r2SCAN gives the TiNb<sub>2</sub>Zn<sub>6</sub>(10-10) surface [#191] (d<sub>slab</sub> = 18.9 Å) a surface energy of 1.8 J/m2. PBEsol predicts that the Ti<sub>2</sub>VMo<sub>2</sub>(0001) surface [#166] (d<sub>slab</sub> = 9.0 Å) has a surface energy of 2.5 J/m2. LDA gives the Y<sub>4</sub>CN(110) surface [#74] (d<sub>slab</sub> = 7.5 Å) (remark: doubtful: it includes the strain energy of another functional's geometry) a surface energy of 1.2 J/m2. MACE-MPA-0 (machine-learned potential) gives the Ti<sub>3</sub>Ge(010) surface [#63] (d<sub>slab</sub> = 9.1 Å) a surface energy of 1.6 J/m2. EAM (force field) gives the Fe<sub>4</sub>Ni(10-11) surface [#166] (d<sub>slab</sub> = 8.4 Å) a surface energy of 1.7 J/m2. r2SCAN gives the Ag<sub>4</sub>Al<sub>5</sub>(100) surface [#139] (d<sub>slab</sub> = 17.1 Å) a surface energy of 0.9 J/m2. SevenNet-l3i5 (machine-learned potential) gives the BaO(10-10) surface [#194] (d<sub>slab</sub> = 11.7 Å) a surface energy of 0.4 J/m2. LDA predicts that the (11-20) surface of RuTlF6 [R-3m] (3.8 Å film) (remark: doubtful: it includes the strain energy of another functional's geometry) has a surface energy of 0.2 J/m2. HSE06 predicts that the (110) surface of MgLa2O4 [Cmce] (12.5 Å film) has a surface energy of 1.3 J/m2. optB86b-vdW gives the YGe(100) surface [#62] (d<sub>slab</sub> = 7.9 Å) (remark: doubtful: it includes the strain energy of another functional's geometry) a surface energy of 1.7 J/m2. rev-vdW-DF2 predicts that the Cs<sub>2</sub>LiSb(010) surface [#63] (d<sub>slab</sub> = 21.8 Å) (remark: doubtful: it includes the strain energy of another functional's geometry) has a surface energy of 0.5 J/m2. vdW-DF2 predicts that the Pd<sub>5</sub>Se(010) surface [#12] (d<sub>slab</sub> = 8.7 Å) (remark: doubtful: it includes the strain energy of another functional's geometry) has a surface energy of 0.6 J/m2. HSE06 predicts that the V<sub>4</sub>W<sub>5</sub>(001) surface [#12] (d<sub>slab</sub> = 13.0 Å) (remark: doubtful: it includes the strain energy of another functional's geometry) has a surface energy of 3.9 J/m2. HSE06 gives the (100) surface of MgCd4Se5 [I-4] (19.1 Å film) a surface energy of 0.6 J/m2. PBEsol gives the (110) surface of Ir4CuAl5 [P4/mmm] (6.3 Å film) a surface energy of 2.0 J/m2. r2SCAN+rVV10+SOC gives the MgZn<sub>4</sub>S<sub>4</sub>Te(11-20) surface [#160] (d<sub>slab</sub> = 7.9 Å) (remark: doubtful: it includes the strain energy of another functional's geometry) a surface energy of 0.5 J/m2. PET-MAD-S 1.6 (machine-learned potential) gives the CsAuC<sub>2</sub>(110) surface [#123] (d<sub>slab</sub> = 13.4 Å) a surface energy of 0.2 J/m2. r2SCAN predicts that the CrIrGa<sub>2</sub>(110) surface [#225] (d<sub>slab</sub> = 8.5 Å) (remark: doubtful: it includes the strain energy of another functional's geometry) has a surface energy of 1.1 J/m2. r2SCAN gives the TaIrSi(110) surface [#62] (d<sub>slab</sub> = 8.1 Å) a surface energy of 2.9 J/m2. MACE-MPA-0 (machine-learned potential) predicts that the Sc<sub>2</sub>Co<sub>2</sub>Si(100) surface [#71] (d<sub>slab</sub> = 7.5 Å) has a surface energy of 1.8 J/m2. MACE-MPA-0 (machine-learned potential) predicts that the (110) surface of RhNiCuGa [F-43m] (6.1 Å film) has a surface energy of 1.5 J/m2. SevenNet-l3i5 (machine-learned potential) gives the TaCoNi<sub>2</sub>(100) surface [#119] (d<sub>slab</sub> = 9.1 Å) a surface energy of 2.1 J/m2. WC gives the In<sub>2</sub>PSb(010) surface [#11] (d<sub>slab</sub> = 11.0 Å) (remark: doubtful: it includes the strain energy of another functional's geometry) a surface energy of 0.5 J/m2. r2SCAN+SOC predicts that the Sc<sub>5</sub>SnTe<sub>5</sub>(100) surface [#12] (d<sub>slab</sub> = 18.4 Å) (remark: doubtful: it includes the strain energy of another functional's geometry) has a surface energy of 1.0 J/m2. r2SCAN+rVV10 predicts that the SrCaCu<sub>2</sub>P<sub>2</sub>(11-20) surface [#164] (d<sub>slab</sub> = 4.0 Å) has a surface energy of 1.2 J/m2. PBEsol gives the MgPdGa(10-10) surface [#189] (d<sub>slab</sub> = 14.9 Å) a surface energy of 1.2 J/m2. r2SCAN predicts that the (110) surface of NbP2 [C2/m] (6.0 Å film) has a surface energy of 1.6 J/m2. HISS gives the SrHOBr(010) surface [#12] (d<sub>slab</sub> = 8.5 Å) (remark: doubtful: it includes the strain energy of another functional's geometry) a surface energy of 0.4 J/m2. r2SCAN+rVV10 gives the GaAl<sub>4</sub>P<sub>2</sub>As<sub>3</sub>(100) surface [#119] (d<sub>slab</sub> = 5.9 Å) (remark: doubtful: it includes the strain energy of another functional's geometry) a surface energy of 1.1 J/m2. PET-OMAD-S (machine-learned potential) gives the Sn<sub>2</sub>GeSe<sub>3</sub>(11-20) surface [#156] (d<sub>slab</sub> = 8.2 Å) a surface energy of 0.3 J/m2. LDA predicts that the Y<sub>2</sub>CuSe(100) surface [#63] (d<sub>slab</sub> = 3.9 Å) (remark: doubtful: it includes the strain energy of another functional's geometry) has a surface energy of 1.4 J/m2. PBEsol predicts that the CoAl(11-20) surface [#156] (d<sub>slab</sub> = 8.0 Å) has a surface energy of 1.8 J/m2.